Computed values

DFT-r2SCAN predicts that NaYIn2Br6 [R3] has a ρ_calc of 3.939 g/cm3, an average nearest-neighbour interatomic distance of 2.909 Å, an a-axis lattice constant of 7.884 Å, a lattice parameter c of 19.28 Å and an average distance from the Br site to its 4 nearest neighbors of 3.110 Å.

DFT-r2SCAN gives VInPF6 [P3] a ρ_calc of 2.743 g/cm3.

DFT-r2SCAN gives CaZn3Ge [P4mm] a ρ_calc of 5.532 g/cm3, an average nearest-neighbour interatomic distance of 2.638 Å, an a-axis lattice constant of 4.090 Å, a lattice parameter c of 5.542 Å and an average distance from the Zn site to its first coordination shell of 2.708 Å.

DFT-HSE06 predicts that RbHS [R3m] has a ρ_calc of 2.390 g/cm3, an average nearest-neighbour interatomic distance of 1.910 Å, an a-axis lattice constant of 5.227 Å, a lattice parameter c of 10.44 Å and an average distance from the Rb site to its 3 nearest neighbors of 3.051 Å.

DFT-r2SCAN gives A-type yttrium oxide [P-3m1] a ρ_calc of 5.541 g/cm3, an average nearest-neighbour interatomic distance of 2.270 Å, an a-axis lattice constant of 3.656 Å, a lattice parameter c of 5.847 Å and a mean nearest-neighbour (NN) distance of yttrium for a coordination number of 7 of 2.373 Å. In the lab, Y2O3 (Ia-3) shows a density of 5.01 g/cm³ (theoretical density).

DFT-HSE06 gives K2CdCl4 [C2/m] a ρ_calc of 2.768 g/cm3, an average nearest-neighbour interatomic distance of 2.778 Å, a b of 4.058 Å, a lattice parameter c of 8.275 Å, a cell angle beta (conventional cell) of 119.6 degrees and an avg. NN distance (Cl) of 2.641 Å.

DFT-r2SCAN predicts that ZrTaV2Ge2 [P4mm] has a ρ_calc of 9.016 g/cm3, an average nearest-neighbour interatomic distance of 2.612 Å, an a-axis lattice constant of 3.643 Å, a lattice parameter c of 7.208 Å and an average distance from the Zr site to its 5 nearest neighbors of 2.714 Å.

DFT-r2SCAN predicts that ZrAuGa2 [P4/mmm] has a ρ_calc of 10.17 g/cm3, an average nearest-neighbour interatomic distance of 2.888 Å, an a-axis lattice constant of 4.194 Å, a lattice parameter c of 3.971 Å and an average distance from the Ga site to its 12 nearest neighbors of 2.914 Å.

DFT-r2SCAN gives ordered In0.25Al0.75As0.25Sb0.75 [R3m] a ρ_calc of 4.535 g/cm3, an average nearest-neighbour interatomic distance of 2.617 Å, an a-axis lattice constant of 4.345 Å, a lattice parameter c of 42.72 Å and an average distance from the In site to its 4 nearest neighbors of 2.766 Å.

DFT-r2SCAN predicts that NiAuIn4 [P4/mmm] has a ρ_calc of 9.181 g/cm3, an average nearest-neighbour interatomic distance of 2.713 Å, a mean nearest-neighbour (NN) distance of gold for a coordination number of 8 of 2.834 Å and a mean nearest-neighbour (NN) distance of nickel for a coordination number of 8 of 2.689 Å.

DFT-r2SCAN predicts that IrPtCu2Al4 [P3m1] has a ρ_calc of 8.878 g/cm3, an average nearest-neighbour interatomic distance of 2.501 Å, an a-axis lattice constant of 4.141 Å, a lattice parameter c of 7.839 Å and an average distance from the Pt site to its 11 nearest neighbors of 2.689 Å.

DFT-r2SCAN gives α-W2C [P-3m1] a ρ_calc of 16.83 g/cm3, an average nearest-neighbour interatomic distance of 2.121 Å, an a-axis lattice constant of 3.048 Å, a lattice parameter c of 4.655 Å and an average distance from the W site to its 3 nearest neighbors of 2.121 Å. As measured, it has a density of 17.2 g/cm³ (Mo2C type, pycnometer) and a = 2.98, c = 4.71 Å (Cd(OH)2 type, electron diffraction).